Simulation summary

We ran r2SCAN meta-GGA on CdF4V (P21/c) (remark: the magnetic order is undecided) and found that its net spin moment is 0.50 μB per atom. When BaHfI6 (P312) is calculated with HSE06+D3, the enthalpy of formation is -1.34 eV per atom. We ran DFT (PBE) on Sr3Nb2O8 (R-3m) and found that its enthalpy of formation is -2.90 eV per atom. When AlHfPt (P63mc) is calculated with r2SCAN meta-GGA, the net spin moment is 0.00 μB per atom. We ran r2SCAN+rVV10 on Br5InYb2 (I4/mcm) and found that its volume per atom is 28.3 Å³/atom. When Hf2Zr3P2Te4 (R-3m) is calculated with r2SCAN+rVV10, the theoretical VBM–CBM gap is 0.00 eV. When YNi2B2 (C2/c) is calculated with r2SCAN+rVV10, the net spin moment is 0.00 μB per atom. We ran HSE06 hybrid DFT on KO4Os (I41/a) and found that its maximum local moment m_max is 0.31 Bohr magnetons, its J_s is 0.00 T and its energy of the lowest non-ferromagnetic order relative to the ferromagnetic state is -57 meV per magnetic atom.